Within ωB97M-V without VV10//ωB97X-D3(BJ), gaseous Si(OMe)4 (name: tetramethoxysilane) is found to have a μ of 0.01 D.
Within ωB97M-V without VV10//ωB97X-D3(BJ), gaseous BH(OMe)2 (name: dimethoxyborane) is found to have a μ of 1.58 D.
an isolated pair of neutral Ga and Lu atoms (lowest electronic state found, positive if the Lu end is positive) was studied in scalar-relativistic r2SCAN, where its permanent dipole moment (PDM) at R = 0.8 Å equals 3.97 D, its permanent dipole moment (PDM) at R = 0.9 Å equals 5.09 D, its permanent dipole moment (PDM) at R = 1 Å equals 6.17 D, its permanent dipole moment (PDM) at R = 1.1 Å equals 6.33 D, its permanent dipole moment (PDM) at R = 1.2 Å equals 6.38 D and its permanent dipole moment (PDM) at R = 1.3 Å equals 6.38 D.
gaseous GeH2(NMe2)2 (name: bis(dimethylamino)germane) was studied in ωB97M-V without VV10//ωB97X-D3(BJ), where its μ equals 0.10 D.
Within scalar-relativistic r2SCAN, a pair of neutral Cr and Se atoms in vacuum (sign convention: + for a positive Se end, state: lowest found) is found to have a permanent dipole moment (PDM) at R = 2 Å of -4.15 D.
Within scalar-relativistic r2SCAN, a pair of neutral Br and In atoms in vacuum (sign convention: + for a positive In end, state: lowest found) is found to have a permanent dipole moment (PDM) at R = 2.2 Å of 0.91 D.
gaseous SiBr2 was studied in PBE0-D3(BJ), where its dipole moment μ equals 0.83 D, its HOMO energy level equals -7.54 eV, its calculated HOMO/LUMO gap, ΔE(H-L) equals 4.48 eV, its ZPVE equals 5.6 kJ/mol and its entropy S°(T) at T = 298 K equals 305 J/(mol K).
gaseous CH3C(O)CHO was studied in PBE0-D3(BJ), where its dipole moment μ equals 1.07 D, its HOMO energy level equals -7.52 eV, its calculated HOMO/LUMO gap, ΔE(H-L) equals 4.76 eV, its ZPVE equals 171.4 kJ/mol and its entropy S°(T) at T = 298 K equals 312 J/(mol K).
Within scalar-relativistic r2SCAN, a pair of neutral Na and Cu atoms in vacuum (sign convention: + for a positive Cu end, state: lowest found) is found to have a permanent dipole moment (PDM) at R = 0.45 Å of 1.49 D, a permanent dipole moment (PDM) at R = 0.5 Å of 1.84 D, a permanent dipole moment (PDM) at R = 0.6 Å of 1.52 D, a permanent dipole moment (PDM) at R = 0.7 Å of -1.08 D, a permanent dipole moment (PDM) at R = 0.8 Å of -0.97 D and a permanent dipole moment (PDM) at R = 0.9 Å of -0.09 D.
gaseous MoO2Cl2(NHMe2) (name: dichloro(dimethylamine)dioxomolybdenum) was studied in ωB97M-V without VV10//ωB97X-D3(BJ), where its μ equals 5.93 D.
Within ωB97M-V without VV10//ωB97X-D3(BJ), gaseous TaCl4(NEt2) (name: tetrachloro(diethylamido)tantalum) is found to have a μ of 4.96 D.
gaseous Sn(OtBu)3 (name: tris(tert-butoxo)tin) was studied in ωB97M-V without VV10//ωB97X-D3(BJ), where its μ equals 0.70 D.